At the HSE06 level, Ba1 O6 Te1 Ti1 (P312, No. 149) shows a calculated minimum vertical gap between the valence and conduction bands of 4.16 eV, a calculated electronic band gap Eg with SOC included of 4.15 eV and a calculated smallest same-k valence-to-conduction gap with SOC of 4.15 eV. At the HSE06 level, Ag2 S2 Se1 Zr1 (C2/m, No. 12) shows a calculated minimum vertical gap between the valence and conduction bands of 1.79 eV and a calculated electronic band gap Eg with SOC included of 1.66 eV. At the HSE06 level, LiBaSmS3 (Pnma) (remark: 4f levels left out) shows a calculated minimum vertical gap between the valence and conduction bands of 2.72 eV. According to r²SCAN+rVV10, InGeS3 (C2/m) has a calculated minimum vertical gap between the valence and conduction bands of 1.21 eV. At the HSE06 level, C₁₂H₁₆F₄O₄ (P1̄, No. 2) shows a calculated minimum vertical gap between the valence and conduction bands of 6.85 eV and a calculated electronic band gap Eg with SOC included of 6.79 eV. At the HSE06 level, Ca2 O9 Rb2 Si3 (Pc, No. 7) shows a calculated minimum vertical gap between the valence and conduction bands of 5.81 eV and a calculated electronic band gap Eg with SOC included of 5.79 eV. According to HSE06, C10H10CdCl2N2 (P21/c) has a calculated minimum vertical gap between the valence and conduction bands of 4.94 eV and a calculated electronic band gap Eg with SOC included of 4.65 eV. According to HSE06, Br3 La5 O10 Se2 (C2/m, No. 12) has a calculated minimum vertical gap between the valence and conduction bands of 4.98 eV and a calculated electronic band gap Eg with SOC included of 4.88 eV.